Calculated properties

formula, space group, theory, rigidity modulus [GPa], Young modulus [GPa], Poisson coefficient, mass per unit volume [g/cm3], bulk modulus of elasticity [GPa], Ranganathan–Ostoja-Starzewski anisotropy index, observed
NbRuP (niobium ruthenium phosphide), "Pnma, #62", DFT (r2SCAN), 124, 323, 0.30, 8.84, 267, 0.13, -
La4Bi3Te, I4/mmm, r2SCAN+rVV10, 31.2, 78.8, 0.26, 7.62, 55.5, 2.0, -
LaMg₄Pd₂ intermetallic, "P4₂/mnm, #136", DFT (r2SCAN), 24.8, 65.6, 0.32, 4.99, 62.4, 0.33, -
As1 La1 O3, "R3m, #160", DFT (r2SCAN), 11.8, 32.9, 0.39, 4.31, 27.0, 5.3, -
B1 Ge2 Ru3 Sc3, "P6̄2m, #189", DFT (r2SCAN), 99.4, 248, 0.25, 7.38, 164, 0.08, -
ScHfNi₄Ga₂ intermetallic, "P6̄m2, #187", DFT (r2SCAN), 62.4, 164, 0.32, 8.74, 150, 0.08, -
Gd₂WO₆ (gadolinium tungsten oxide), "P2₁2₁2₁, #19", DFT (r2SCAN), 61.2, 161, 0.31, 8.15, 142, 0.03, -
Sr₂UO₅ (strontium uranium oxide), "P2₁/c, #14", DFT (r2SCAN), 39.3, 104, 0.32, 6.30, 96.4, 0.50, density 6.08 g/cm³ (294.65 K)
La5AsS4, I4/mmm, r2SCAN+rVV10, 44.4, 113, 0.27, 5.71, 83.6, 1.9, -
Hf3CoSi3, C2/m, DFT (r2SCAN), 106, 264, 0.24, 10.2, 169, 0.22, -
HfPt₄Cu₃ intermetallic, "I4/mmm, #139", DFT (r2SCAN), 70.4, 190, 0.35, 16.5, 209, 0.83, -
BaCr₂P₂ (barium chromium phosphide), "I4/mmm, #139", DFT (r2SCAN), 37.9, 94.1, 0.24, 4.90, 61.1, 0.29, -
LaIr₂Al₉ intermetallic, "I4₁/amd, #141", DFT (r2SCAN), 61.7, 158, 0.28, 6.35, 122, 0.17, -
FeCo₂Zn intermetallic, "P4/mmm, #123", DFT (r2SCAN), 98.0, 248, 0.27, 8.58, 176, 0.95, -
C₆H₁₆N₂O₇P₂Zn, "P1̄, #2", r2SCAN+rVV10, 15.1, 38.7, 0.28, 2.10, 25.5, 4.2, -
Y₂RhZn₃ intermetallic, "Cm, #8", DFT (r2SCAN), 25.6, 69.9, 0.37, 6.88, 87.1, 1.1, -
C₁₄H₁₄CdN₂O₅, "P1̄, #2", r2SCAN+rVV10, 7.8, 20.5, 0.32, 1.98, 14.0, 8.1, -
V₃W₄Mo₄ intermetallic, "C2/m, #12", DFT (r2SCAN), 117, 308, 0.31, 12.7, 271, 0.23, -
NiRh₂Zn intermetallic, "I4̄m2, #119", DFT (r2SCAN), 83.1, 222, 0.33, 10.7, 221, 0.90, -
Pd₄Au₃Zn intermetallic, "I4/mmm, #139", DFT (r2SCAN), 25.0, 71.3, 0.42, 14.3, 143, 28, -
BaMnIrAs₂ (barium manganese iridium arsenide), "I4̄m2, #119", DFT (r2SCAN), 33.9, 88.2, 0.30, 8.21, 73.2, 0.43, -
Cl1 Nd3 O8 Si2, "Pnma, #62", DFT (r2SCAN), 51.8, 136, 0.31, 5.27, 118, 1.2, -
C1 Ge2 Mn6 N1, "P4̄m2, #115", DFT (r2SCAN), 63.5, 159, 0.25, 6.47, 105, 0.56, -
La₂Mg₆Ga₃ intermetallic, "P6̄2m, #189", DFT (r2SCAN), 24.4, 62.7, 0.28, 3.93, 48.3, 0.12, -
BaIr₂Al₅ intermetallic, "Immm, #71", DFT (r2SCAN), 42.7, 99.8, 0.17, 6.51, 45.2, 1.5, -
Ta6VPt, Pm-3, DFT (r2SCAN), 109, 280, 0.29, 16.1, 221, 0.26, -
Sc₆Ni₅Ir intermetallic, "Cmmm, #65", DFT (r2SCAN), 50.3, 133, 0.32, 6.62, 125, 0.09, -
Ga2 Se4 Te1, "I4/m, #87", r2SCAN+rVV10, 24.4, 56.4, 0.16, 5.36, 25.7, 0.45, -
B2 Co1 F8, "C2/c, #15", r2SCAN+U+rVV10, 9.3, 22.9, 0.23, 3.09, 12.2, 1.9, -
YbSi2, I41/amd, DFT (r2SCAN), 41.9, 105, 0.25, 6.75, 62.0, 0.73, YbSi2 (phase not stated): density 7.54 g/cm³ (X-ray density)
Co2 H3 Mo2 Na1 O10, "C2/m, #12", r2SCAN+U, 33.4, 85.4, 0.28, 4.07, 62.9, 0.27, -
Ge2 S3 Sc6 Te1, "C2/m, #12", DFT (r2SCAN), 56.3, 138, 0.23, 4.38, 84.2, 0.32, -